Q: What does PET-OMAD-S (machine-learned potential) give for Hf3TiC2S2 in P-3m1 (-1.2% biaxial strain in the (0001) plane)?
A: The volume is 14 Å³/atom.

Task: estimate the HSE06 result for monoclinic Ge2Bi2Se5 in #8.
Answer: formation energy -0.3 eV/atom

Q: What does PBEsol give for monoclinic YSc2In2N5 in #15?
A: The mean electron effective mass is 0.70 m_e.

Q: What does HSE06 give for hexagonal NaLaNiCuAs2 in #187 (+1.6% biaxial strain in the (0001) plane)?
A: The volume is 21 Å³/atom.

Task: estimate the PBEsol result for cubic Rb3TaTe4 in #217 (+3.6% biaxial strain in the (001) plane).
Answer: hole mass (harmonic mean over directions) 0.822 m_e, energy relative to the unstrained cell 8.822 meV/atom and mean in-plane stress, positive in tension 0.901 GPa

Task: estimate the PET-OMat-S (machine-learned potential) result for rhombohedral Zr2Ti2Ru3N7 in #160.
Answer: bulk modulus 263 GPa

Task: estimate the r2SCAN result for Cd2HgS3 in P3m1.
Answer: elastic constant C33 92.16 GPa, elastic constant C44 13.95 GPa, Poisson's ratio (Hill average) 0.376, longitudinal speed of sound in a polycrystal 3.807 km/s, transverse speed of sound in a polycrystal 1.697 km/s and elastic Debye temperature 193.2 K

Task: estimate the PET-OMAD-S (machine-learned potential) result for Ag2InAlSSe3 in P1.
Answer: lowest optical phonon at the zone centre (negative if imaginary) 25.10 cm⁻¹